First-principles data

| Compound | Space group | Case | Theory | Remark | Result |
|---|---|---|---|---|---|
| fluorite-type PtAl2 | Fm-3m | -1% uniaxial strain along [111] | MACE-MPA-0 (machine-learned potential) | - | energy difference ΔE with respect to the unstrained lattice 0.688 meV/atom; axial stress under uniaxial loading (tensile positive) -1.272 GPa |
| BaCdPt | P4/nmm | (001)-plane biaxial strain: +1.2% | PET-OMAD-S (machine-learned potential) | - | energy difference ΔE with respect to the unstrained lattice 1.393 meV/atom; mean in-plane stress σ∥ (positive = tensile) 0.776 GPa |
| Pt4NiCu5 | P4/mmm | +1% biaxial strain in the (001) plane | EAM (force field) | doubtful: it relaxed to a cell whose proportions differ from the given one's by over 8% | energy difference ΔE with respect to the unstrained lattice 0.954 meV/atom; mean in-plane stress σ∥ (positive = tensile) 1.182 GPa |
| NpNi2 | R-3m | +0.5% uniaxial strain along [0001] | PET-OMat-S (machine-learned potential) | - | energy difference ΔE with respect to the unstrained lattice 4.105 meV/atom; axial stress under uniaxial loading (tensile positive) 0.163 GPa |
| V3WCN2 | Imm2 | (010)-plane biaxial strain: +2.4% | PET-OMAD-S (machine-learned potential) | - | energy difference ΔE with respect to the unstrained lattice 21.56 meV/atom; mean in-plane stress σ∥ (positive = tensile) 13.50 GPa |
| InGaAl3Sb5 | R3m | (0001)-plane biaxial strain: +3% | GGA-PBEsol | - | energy difference ΔE with respect to the unstrained lattice 17.51 meV/atom; mean in-plane stress σ∥ (positive = tensile) 2.930 GPa |
| BaZrO3 (barium zirconate) | I4/mcm | shear strain of +6.75% between the [110] and [001] directions | PET-OMat-S (machine-learned potential) | doubtful | energy difference ΔE with respect to the unstrained lattice 18.25 meV/atom; τ_shear 5.736 GPa |
| NiOF3 | C2/m | [010] axis strained uniaxially by -0.8% | r2SCAN+rVV10 | doubtful | energy difference ΔE with respect to the unstrained lattice 0.278 meV/atom |
| Cs2Li2RhO4 | Immm | (001)-plane biaxial strain: +1% | PET-OMat-S (machine-learned potential) | - | energy difference ΔE with respect to the unstrained lattice 1.353 meV/atom; mean in-plane stress σ∥ (positive = tensile) 1.235 GPa |
| MnFe2Pd2Ni7 | Pmm2 | +3% biaxial strain in the (001) plane, other dimensions held | GGA-PBEsol | doubtful | energy difference ΔE with respect to the unstrained lattice 26.76 meV/atom |
| V5Ga4 | I4/mmm | (001)-plane biaxial strain: +2.25% | r²SCAN | doubtful | energy difference ΔE with respect to the unstrained lattice 7.330 meV/atom |
| LaTaO4 | Cmc21 | -1.5% uniaxial strain along [100] | SevenNet-0+D3(BJ) (machine-learned potential) | - | energy difference ΔE with respect to the unstrained lattice 2.776 meV/atom; axial stress under uniaxial loading (tensile positive) -4.281 GPa |
| HgZn5S5Se | P3m1 | -0.8% uniaxial strain along [0001] | DFT-LDA | - | energy difference ΔE with respect to the unstrained lattice 0.536 meV/atom; axial stress under uniaxial loading (tensile positive) -0.973 GPa |
| Chevrel-phase UMo6S8 | - | (10-10) in-plane biaxial strain of +3%, no out-of-plane cell relaxation | PET-OMat-S (machine-learned potential) | - | energy difference ΔE with respect to the unstrained lattice 21.59 meV/atom; mean in-plane stress σ∥ (positive = tensile) 5.705 GPa |
| V (vanadium) | Im-3m | (111)-plane biaxial strain: -2% | MEAM (force field) | - | energy difference ΔE with respect to the unstrained lattice 7.134 meV/atom; mean in-plane stress σ∥ (positive = tensile) -4.154 GPa |
| Ga4AlAs2Sb3 | Imm2 | -1% biaxial strain in the (100) plane | r²SCAN | - | energy difference ΔE with respect to the unstrained lattice 2.352 meV/atom; mean in-plane stress σ∥ (positive = tensile) -1.375 GPa |